strontium lanthanum oxide (Sr2La2O5) in Cmce, barium-for-lanthanum substitution (Ba_La), site fraction 1/8
functional: N12-SX
remark: doubtful: a hybrid seldom loses a moment, so this one has probably kept a false state from its start
computed maximum bandgap in the neighbourhood of the Fermi energy: 4.968 eV
computed electronic gap between occupied and empty levels: 0.000 eV
net spin magnetization integrated over the cell: 0.000 μ_B
largest local spin magnetic moment μ_spin: 0.001 μ_B

HfZrSe3Te in Pm, neutral Te vacancy (next to 2 Hf and 1 Zr), 24-atom cell
functional: N12-SX
remark: doubtful: the moment doesn't fit the electron count, so bands are partly filled on this k-mesh
computed maximum bandgap in the neighbourhood of the Fermi energy: 0.234 eV
computed electronic gap between occupied and empty levels: 0.000 eV
net spin magnetization integrated over the cell: 1.498 μ_B
largest local spin magnetic moment μ_spin: 0.217 μ_B